Simulation summary

rev-vdW-DF2//r2SCAN+rVV10 run on a-SiO2 with an OH site density of 4.1 sites/nm², reaction Mo(CO)6 → Mo(CO)5* + CO at a full inhibitor layer of 2,2,6,6-tetramethyl-3,5-heptanedione (enol) (bound by Hthd + OH* → C11H19O2* + H2O; 1.4 per nm²), 1.45 nm² cell (remark: not checked against measurements; an unconfirmed saddle; one patch of a glass that a learned potential made; the reference layer relaxed to a lower form; the slab has a lower form) finished: transition-state energy (relative to the separated reactants) = 1.48 eV, activation barrier (from the adsorbed state) = 1.92 eV, shift of the transition-state energy by the inhibitor (inhibited less uninhibited surface, each at its best site) = 0.96 eV
LC-ωPBE-D3(BJ)/SMD//B3LYP-D4 run on the aqueous cleavage of the Si-O bond of Si(OH)3-OAs(OH)2 (a cluster model of arsenic-doped oxide) by water (helped by H3PO4), 3 further explicit waters, etchant at 1 mol/L, associative path (remark: this method missed its lab check; in ωB97M-V/SMD it lies below a neighboring minimum, so is no barrier from that side) finished: Gibbs energy of the first transition state relative to the separated reactants (Si-O forms, 25 °C) = 55.7 kJ/mol
r2SCAN+rVV10 run on ZrO2(-111) (monoclinic, clean surface), surface O atom (bonded to 2 Zr, and to W of the adsorbate; 0.1 Å above the adsorbate-free surface's top heavy atom) beside reacted WF6 (split into F5W (on O and Zr) and F (on Zr)), coverage 0.75 per nm² (remark: other products may be lower) finished: shortest bond length O-Zr = 2.13 Å, longest bond length O-Zr = 2.37 Å, bond length O-W (to the adsorbate) = 1.88 Å
RPBE on r2SCAN+rVV10 geometries run on one W atom on free-standing graphene with a divacancy rebuilt as three pentagons and three heptagons (remark: not checked against measurements; assumes that the spin changes freely) finished: barrier to pass through the sheet from where it lands = 2.67 eV
DFT (PBEsol) run on C54 TiSi2 [Fddd], H migration by the interstitial mechanism, path: the lowest for long-range travel along one line (remark: a rival form or path lies close; not checked against measurements) finished: lowest principal value of the saddle's elastic dipole less the ground state's orientation average (positive if it expands the crystal) = -1.3 eV, middle principal value of the saddle's elastic dipole less the ground state's orientation average (positive if it expands the crystal) = -0.8 eV, highest principal value of the saddle's elastic dipole less the ground state's orientation average (positive if it expands the crystal) = 4.4 eV
DFT-LDA run on Sb-doped polar orthorhombic Hf0.5Zr0.5O2 (Pca2₁) with Sb on 6.25% of cation sites and charge-compensating vacancies on 1.56% of O sites, stress-free, one quasi-random Hf15Zr15Sb2O63 cell finished: mean static permittivity (at fixed strain) = 23.9, static permittivity along the long axis a (at fixed strain) = 21.6, static permittivity along b (at fixed strain) = 25.7, static permittivity along the polar axis c (at fixed strain) = 24.5
r2SCAN-D4//PBE0-D3(BJ) run on the gas-phase reaction AlEt → Al + Et (remark: not checked against measurements) finished: bond dissociation enthalpy at 298 K = 246.3 kJ/mol
HISS run on two H sitting in one O vacancy of amorphous In-Zn oxide having In:Zn = 1:3 (remark: a learned potential made the glass; not checked against measurements; in r2SCAN it would probably ionise first at some sites; a larger cell would probably lower r2SCAN's barrier at most sites) finished: standard deviation over sites of the lowest single-hop barrier (charge 0, from two H on metals to H2) = 0.50 eV
r2SCAN+rVV10 run on B-doped wurtzite Al0.67Sc0.33N with B on 8.33% of cation sites, (0001) film at -3% biaxial strain, one quasi-random Al28Sc16B4N48 cell finished: mean Bader charge of Al = 2.50 e, mean Bader charge of Sc = 1.88 e, mean Bader charge of B = 2.25 e, mean Bader charge of N = -2.27 e
HSE06 on r2SCAN geometries run on amorphous In-Ga-Zn-O (In:Ga:Zn = 5:1:6), O atom (bonded to 2 In and 2 Zn at 2.05 to 2.26 Å), defect-free, quenched sample 3 (remark: such values missed their lab check; a learned potential made the glass) finished: quadrupole coupling C_Q of ¹⁷O = -3.73 MHz
ωB97M-V//r2SCAN+rVV10 run on β-Ga2O3(010) slab with a fluorinated surface holding 11.6 F per nm², reaction Ga(py)* + pyridine(g) → Ga(py)2* (py = pyridine) at a top Ga atom (originally bonded to 3 F and 2 O), 1.37 nm² cell (remark: not checked against measurements; a state may be metastable; crowded by its periodic images; the surface is metastable, as it has a lower form) finished: reaction energy of the ligand's uptake = -0.09 eV
r2SCAN+rVV10 run on SiCl4 adsorbed on bare InP(110), coverage 0.68 per nm², intact (remark: this method missed its lab check; at best metastable, as a reacted form is lower in r2SCAN+rVV10) finished: adsorption energy (negative if bound) = -0.53 eV
ωB97M-V//ωB97X-D3(BJ) run on gas-phase dissociative ionization e⁻ + GaMeF2 → GaF2⁺ + CH3 + 2 e⁻ (remark: not checked against measurements) finished: thermochemical threshold energy at 0 K = 12.58 eV
HSE06 on r2SCAN geometries run on low-density non-crystalline InGaZnO4 (mass density 5.24 g/cm³), O atom (bonded to 1 In and 2 Ga; 2.74 Å from the defect) at an O vacancy holding two H (charge 0; as two H on metals; the missing O was bonded to 2 In and 1 Ga; nearest metals Ga at 1.8 Å, In at 2.3 Å, In at 2.4 Å, Ga at 3.2 Å and Ga at 3.4 Å) (remark: such values missed their lab check; a learned potential made the glass) finished: quadrupole coupling C_Q of ¹⁷O = 5.00 MHz
B2GP-PLYP-D3(BJ)//ωB97X-D3(BJ) run on the gas-phase ion-pair formation e⁻ + TaCl4(OPh) → TaCl3(OPh)⁺ + Cl⁻ + e⁻ (remark: not checked against measurements) finished: thermochemical threshold energy at 0 K = 6.78 eV
DFT (PBEsol) run on polar orthorhombic (Pca21) ZrO2 with Ce on 12.5% of the cation sites, stress-free, one quasi-random Zr28Ce4O64 cell (remark: not checked against measurements) finished: Hill bulk modulus = 205 GPa, Hill shear modulus = 94 GPa
r2SCAN meta-GGA run on F_i in a-In-Ga-Zn-O (In:Ga:Zn = 1:2:1), charge -1, as a fluoride ion, with F bonded to Ga at 2.11 Å, Zn at 2.12 Å, Ga at 2.34 Å, In at 2.49 Å (remark: a learned potential made the glass) finished: highest harmonic wavenumber of the defect's atoms, with the host held = 322 cm-1, Bader charge of that F = -0.82 e
CCSD(T)//PBE0-D3(BJ) run on gas-phase reaction GaH2(OiPr) → GaH3 + Me2CO (remark: not checked against measurements; the saddle lies below the separated products) finished: activation enthalpy at 298 K (one step) = 115.9 kJ/mol
r2SCAN+rVV10//rev-vdW-DF2 run on cyclo[C(CH3)CH2CH2CH2CH] adsorbed on Sc/Si-terminated ScSi(010) (axes c < a < b) (remark: the same calculation in rev-vdW-DF2 missed its lab check; the program warned about an electronic state) finished: adsorption energy (negative if bound) = -0.92 eV, formation energy (against CH4(g) and H2(g)) = 5.02 eV
CCSD(T)//ωB97X-D3(BJ) run on gas-phase DI channel e⁻ + MoOFCl → 2e⁻ + MoOCl⁺ + F (remark: not checked against measurements; some of this molecule's thresholds have a large triples correction) finished: thermochemical threshold energy at 0 K = 13.93 eV
optB88-vdW//rev-vdW-DF2 run on reaction Ru(dmbd)(CO)3* + O* → Ru(CO)3* + CH3C(CH2)C(CH2)(CH3)O* on Ru(10-11), dmbd: 2,3-dimethylbutadiene (remark: the same calculation in rev-vdW-DF2 missed its lab check; a much lower path may exist) finished: activation barrier from the separately adsorbed reactants = 2.03 eV
r2SCAN-D4//ωB97X-D3(BJ) run on gas-phase ion-pair formation e⁻ + ZrCl3(NMe2) → ZrCl3⁻ + NMe2⁺ + e⁻ (remark: not checked against measurements; a ground state's spin is unsure; the ion is taken intact, though it has a lower isomer) finished: thermochemical threshold energy at 0 K = 11.02 eV
r2SCAN meta-GGA run on Cu [Fm-3m, No. 225], freestanding NW (wire axis ∥ [110], D = 1.57 nm), 43 atoms per repeat finished: mean change in bond length on relaxing from the ideal cut = -0.6 %, largest distance between nuclei across the wire = 14.9 Å
transition-state theory on RPBE//r2SCAN+rVV10 run on H-covered Si(001)-2×1 with unrebonded SB steps, reaction Ge2H6(g) + H* → GeH3* + GeH4(g) (exchange with a surface group; the molecule's Ge atom gives one of its own H atoms to the leaving group, and takes the surface's) at a surface Si atom at a step's edge, 4.73 nm² cell (remark: not checked against measurements) finished: log10 of the rate of crossing the barrier in s⁻¹ (from the gas at 1 Torr, per free site, 400 °C) = -9.3, log10 of the rate of crossing the barrier in s⁻¹ (from the gas at 1 Torr, per free site, 600 °C) = -6.4, log10 of the rate of crossing the barrier in s⁻¹ (from the gas at 1 Torr, per free site, 800 °C) = -4.5, log10 of the rate of crossing the barrier in s⁻¹ (from the gas at 1 Torr, per free site, 1000 °C) = -3.2